At the DFT-LDA level, Cu₂CoTi (#99) (remark: doubtful) shows a density of states within about 0.2 eV of the Fermi level of 0.553 states/eV per atom.

At the WC level, Li2MgPb (Fm-3m) shows a density of states within about 0.2 eV of the Fermi level of 0.248 states/eV per atom and a mean Fermi velocity of 8.489 10⁵ m/s.

According to WC, InBP2 (R-3m) has a density of states within about 0.2 eV of the Fermi level of 0.358 states/eV per atom and a mean Fermi velocity of 9.593 10⁵ m/s.

According to DFT (PBEsol), VTaTiC₂ (#160) has a density of states within about 0.2 eV of the Fermi level of 0.416 states/eV per atom, a Drude plasma energy (mean over directions) of 2.650 eV, a Drude plasma energy (in the basal plane) of 2.661 eV, a Drude plasma energy (along c) of 2.627 eV, a resistivity times mean free path, ρλ (mean over directions) of 18.17 10⁻¹⁶ Ω m² and a resistivity times mean free path, ρλ (in the basal plane) of 17.23 10⁻¹⁶ Ω m².

At the DFT (PBEsol) level, MoRu2 (I4/mmm) shows a density of states within about 0.2 eV of the Fermi level of 1.257 states/eV per atom, a mean Fermi velocity of 4.431 10⁵ m/s, a Drude plasma energy (mean over directions) of 7.929 eV, a Drude plasma energy (in the basal plane) of 8.352 eV, a Drude plasma energy (along c) of 7.006 eV and a resistivity times mean free path, ρλ (mean over directions) of 4.335 10⁻¹⁶ Ω m².

According to DFT (PBEsol), WSiC2 (P3m1) has a density of states within about 0.2 eV of the Fermi level of 0.266 states/eV per atom, a mean Fermi velocity of 4.627 10⁵ m/s, a shear modulus (Hill average) of 110.9 GPa, a Young's modulus (Hill average) of 287.4 GPa, an elastic constant C11 of 412.7 GPa and an elastic constant C12 of 137.5 GPa.

According to DFT (PBEsol), fcc technetium has a density of states within about 0.2 eV of the Fermi level of 1.070 states/eV per atom, a mean Fermi velocity of 7.057 10⁵ m/s, a shear modulus (Hill average) of 160.1 GPa, a Young's modulus (Hill average) of 413.4 GPa, an elastic constant C11 of 483.9 GPa and an elastic constant C12 of 253.5 GPa. Experiment gives Tc (hcp, P63/mmc) a shear modulus of 122 GPa (polycrystal, 298 K) and a Young's modulus of 322 GPa.

According to DFT (PBEsol), body-centered tetragonal indium ([001]–[100] shear strain: +3%) has a density of states within about 0.2 eV of the Fermi level of 0.439 states/eV per atom, a mean Fermi velocity of 15.07 10⁵ m/s, an energy relative to the unstrained cell of 0.665 meV/atom and a shear stress of 0.313 GPa.

According to WC, AlCu (#59) has a density of states within about 0.2 eV of the Fermi level of 0.254 states/eV per atom and a mean Fermi velocity of 7.932 10⁵ m/s.

According to DFT (PBEsol), NbAs (P63/mmc) has a density of states within about 0.2 eV of the Fermi level of 0.492 states/eV per atom, a mean Fermi velocity of 2.607 10⁵ m/s, a shear modulus (Hill average) of 63.19 GPa, a Young's modulus (Hill average) of 167.9 GPa, an elastic constant C11 of 208.8 GPa and an elastic constant C12 of 112.1 GPa.

At the r2SCAN meta-GGA level, WRhCo2 (P4/mmm) shows a density of states within about 0.2 eV of the Fermi level of 0.450 states/eV per atom, a mean Fermi velocity of 3.391 10⁵ m/s, a spin polarisation near the Fermi level of -4.62 % and a largest spin moment on one atom of 0.729 μB.

At the PBEsol+SOC level, Ru₃Pt (#47) shows a density of states within about 0.2 eV of the Fermi level of 1.013 states/eV per atom and a mean Fermi velocity of 4.613 10⁵ m/s.

According to vdW-DF-cx, Rb (Im-3m) (+0.8% biaxial strain in the (111) plane) has a density of states within about 0.2 eV of the Fermi level of 0.764 states/eV per atom, a mean Fermi velocity of 8.021 10⁵ m/s, a Drude plasma energy (mean over directions) of 4.336 eV, a Drude plasma energy (in the basal plane) of 4.341 eV, a Drude plasma energy (along c) of 4.327 eV and a resistivity times mean free path, ρλ (mean over directions) of 22.02 10⁻¹⁶ Ω m². As measured, unstrained Rb (Im-3m) has a plasma energy of 3.65 eV (from optical plasma edge, core polarisation neglected).

At the DFT (PBE) level, Pt₂Y (#227) shows a density of states within about 0.2 eV of the Fermi level of 0.544 states/eV per atom.

At the DFT (PBEsol) level, IrLaSi₃ (#107) ((001) biaxial strain, ε∥ = +2%, ε⊥ = 0) shows a density of states within about 0.2 eV of the Fermi level of 0.336 states/eV per atom, a Drude plasma energy (mean over directions) of 3.865 eV, a Drude plasma energy (in the basal plane) of 3.846 eV, a Drude plasma energy (along c) of 3.905 eV, a resistivity times mean free path, ρλ (mean over directions) of 19.39 10⁻¹⁶ Ω m² and a resistivity times mean free path, ρλ (in the basal plane) of 20.11 10⁻¹⁶ Ω m².

At the LDA (VWN) level, epsilon-titanium dihydride (#139) shows a density of states within about 0.2 eV of the Fermi level of 0.388 states/eV per atom, a mean Fermi velocity of 2.456 10⁵ m/s, a Drude plasma energy (mean over directions) of 3.166 eV, a Drude plasma energy (in the basal plane) of 3.095 eV, a Drude plasma energy (along c) of 3.303 eV and a resistivity times mean free path, ρλ (mean over directions) of 14.83 10⁻¹⁶ Ω m².